| crystal | system | functional | average low-frequency dielectric constant at constant strain | minimum principal value of the static relative permittivity tensor at fixed strain | intermediate principal low-frequency dielectric constant at constant strain, ionic plus electronic | highest principal static k value at fixed strain |
|---|---|---|---|---|---|---|
| (Sc, Ta) co-doped monoclinic HfO2 (P21/c) with 6.25% Sc and 6.25% Ta on the cation sites | σ = 0, single SQS configuration, Hf28Sc2Ta2O64 | r²SCAN | 18.2 | 14.9 | 19.0 | 20.7 |